Simulation summary

DFT-PBEsol run on hydroxylated α-cristobalite SiO₂(101) (single silanols, 4.9 OH/nm²), band of the skeletal bend at CH bonded to two C and Ir (mixed with the skeletal bend at Ir bonded to four C and O; the 3rd highest in wavenumber of 4 such; one mode per cell) at the reacting site after the step O-H* + Ir(MeCp)(chd) → O-Ir(chd)* + MeCpH (chd = 1,3-cyclohexadiene), 1.6 nm² supercell (remark: not checked against measurements; the product may have lower forms; rough, from few k-points) finished: infrared intensity per cell, sum of the two in-plane polarizations = 1.0 km/mol
DFT-PBEsol run on otherwise H-passivated Si(001)-(2×1) surface, band of the antisymmetric deformation of GeH3 bonded to Ge (2 modes per cell) at the reacting site after the step Ge2H6(g) → Ge2H5* + H* (at the two atoms of one dimer (bare Ge and bare Ge)), 2.4 nm² supercell (remark: not checked against measurements; the product may have lower forms; rough, from few k-points) finished: infrared intensity per cell, sum of the two in-plane polarizations = 47 km/mol
DFT-PBEsol run on β-Si₃N₄(0001) (NH₂: 6.0 nm⁻², NH: 6.0 nm⁻²), band of the symmetric N-H stretch of weakly hydrogen-bonded NH2 bonded to Si (3 modes per cell) at the reacting site before the step N-H* + Si(nPr)(OMe)3 → N-Si(nPr)(OMe)2* + MeOH, 1.5 nm² supercell (remark: not checked against measurements; rough, from few k-points) finished: infrared intensity per cell, sum of the two in-plane polarizations = 760 km/mol